First-principles data

Q: What does HSE06+D3(BJ) give for Nb₂O₂IBr₃ (#1) (uniaxially strained by +3% along [010])?
A: The volume is 23 Å³/atom.

Q: What does HSEsol give for La3As2P (P-3m1)?
A: The volume is 28 Å³/atom.

Task: estimate the r2SCAN+rVV10 result for Ge₂In₂S₅ (#164).
Answer: volume 22 Å³/atom

Q: What does DFT-r2SCAN give for Pb₅SeTe₄ (#12) ((010)-plane biaxial strain: +1%)?
A: The volume is 34 Å³/atom.